Calculated properties

We ran HSE06 on r2SCAN geometries (VASP) on Se on Si's site at the quadruple Shockley stacking fault (4,4) on (0001) in SiC (space group P63mc) (4H polytype, Zhdanov numbers counted towards the Si face, charge 0) (remark: not checked against measurements; a lower structure may be missing) and found that its segregation energy (on the site nearest the fault plane, negative if bound, from the bulk's cubic site) is 0.208 eV and its segregation energy (on the lowest site near the fault, negative if bound, from the bulk's cubic site) is -0.039 eV.
When one B atom in Cu(110) (substitutional site, top surface layer) is calculated with rev-vdW-DF2 (remark: this method missed its lab check on pure metals; reference state: a whole plane shifted sideways, so it may depend on the slab's size), the segregation energy (from the like site 3.7 Å deep, negative if this site is favored) is -0.72 eV.
When Pt substituting for Al at the (111) coherent twin boundary in cubic Al (space group Fm$\bar{3}$m) is calculated with r2SCAN (VASP) (remark: not checked against measurements), the segregation energy (on the site nearest the fault plane, negative if bound) is -0.006 eV and the segregation energy (on the lowest site near the fault, negative if bound) is -0.027 eV.
When Sc substituting for Ag at the unstable stacking fault for 1/6[11$\bar{2}$] slip on (111) in cubic Ag (space group Fm$\bar{3}$m) is calculated with r²SCAN (remark: not checked against measurements), the segregation energy (on the site nearest the fault plane, negative if bound) is -0.006 eV and the change in the fault energy per 1% of sites (estimated for a dilute random solution) is 0.2 mJ/m².